Simulation summary

With HSE, we obtain for a (10-10)-oriented surface of Ca₂SrTe₃ (P-3m1) (11.8 Å film) an average distance from each atom to its closest neighbor of 3.042 Å, a slab thickness d between the centres of the outermost atoms of 10.59 Å and a min. internuclear distance of 2.908 Å.
Calculations on the (001) surface of HfNb2Mo8 (C2/m) (6.9 Å film) with r²SCAN yield an average distance from each atom to its closest neighbor of 2.600 Å, a slab thickness d between the centres of the outermost atoms of 5.885 Å and a min. internuclear distance of 2.483 Å.
Calculations on a (110)-oriented surface of Se₅Tl₂ (C2/m) (12.3 Å film) with HSE yield an average distance from each atom to its closest neighbor of 2.579 Å, a slab thickness d between the centres of the outermost atoms of 10.56 Å and a min. internuclear distance of 2.351 Å.
Calculations on the (101) surface of rutile VO2 (P42/mnm) (9.5 Å film) with r²SCAN yield an average distance from each atom to its closest neighbor of 1.771 Å, a slab thickness d between the centres of the outermost atoms of 8.672 Å and a min. internuclear distance of 1.666 Å.
With r²SCAN, we obtain for a (001)-oriented surface of Ga₅MnSc₆ (Immm) (6.9 Å film) an average distance from each atom to its closest neighbor of 2.837 Å, a slab thickness d between the centres of the outermost atoms of 4.720 Å and a min. internuclear distance of 2.818 Å.
With GGA-PBEsol, we obtain for a (100)-oriented surface of AsBa₂ (I4/mmm) (7.4 Å film) an average distance from each atom to its closest neighbor of 3.267 Å, a slab thickness d between the centres of the outermost atoms of 6.405 Å and a min. internuclear distance of 3.096 Å.
Calculations on a (110)-oriented surface of BaLa₃ (P4/mmm) (10.5 Å film) with r²SCAN yield an average distance from each atom to its closest neighbor of 3.615 Å, a slab thickness d between the centres of the outermost atoms of 9.195 Å and a min. internuclear distance of 3.458 Å.
With GGA-PBEsol, we obtain for a (001) slab of Ga₆Ir₄Y (about 9 Å thick (on the ordered crystal's own axes), with Cd for the outermost Ga) an average distance from each atom to its closest neighbor of 2.531 Å, a distance between the outermost atomic planes of 8.606 Å and a substituent–host NN distance in the slab of 2.785 Å.
With r²SCAN, we obtain for a (010)-oriented surface of Ga₃NPSb (Cm) (7.5 Å film) an average distance from each atom to its closest neighbor of 2.103 Å, a slab thickness d between the centres of the outermost atoms of 6.806 Å and a min. internuclear distance of 1.858 Å.
With r²SCAN, we obtain for the (10-10) surface of Mg5Cu (P-62m) (13.8 Å film) an average distance from each atom to its closest neighbor of 2.926 Å, a slab thickness d between the centres of the outermost atoms of 12.13 Å and a min. internuclear distance of 2.866 Å.
With GGA-PBEsol, we obtain for a (110)-oriented surface of Hf₂MnRh (P4/mmm) (8.9 Å film) an average distance from each atom to its closest neighbor of 2.667 Å, a slab thickness d between the centres of the outermost atoms of 6.824 Å and a min. internuclear distance of 2.602 Å.
With r²SCAN, we obtain for a (110)-oriented surface of ordered W₀.₅Mo₀.₅Si (P4mm) (6.7 Å film) an average distance from each atom to its closest neighbor of 2.572 Å, a slab thickness d between the centres of the outermost atoms of 4.728 Å and a min. internuclear distance of 2.526 Å.
Calculations on a sheet of HfZr2TiTe8 (P2/m) (1 layer) with r2SCAN+D3(BJ) yield an average distance from each atom to its closest neighbor of 2.838 Å, a distance between the outermost atomic planes of 3.577 Å, a lattice parameter along the a axis of 6.805 Å and a cell length b of 7.878 Å.
With r²SCAN, we obtain for a (001)-oriented surface of LaPdSn₂ (Cmcm) (6.9 Å film) an average distance from each atom to its closest neighbor of 2.837 Å, a slab thickness d between the centres of the outermost atoms of 5.095 Å and a min. internuclear distance of 2.637 Å.
With HSE, we obtain for a (010)-oriented surface of ordered Cd₀.₈Zn₀.₂Te (Cm) (9.0 Å film) an average distance from each atom to its closest neighbor of 2.727 Å, a slab thickness d between the centres of the outermost atoms of 7.414 Å and a min. internuclear distance of 2.607 Å.
Calculations on the (001) surface of CaAuAl2 (Cmcm) (14.0 Å film) with r²SCAN yield an average distance from each atom to its closest neighbor of 2.688 Å, a slab thickness d between the centres of the outermost atoms of 13.18 Å and a min. internuclear distance of 2.575 Å.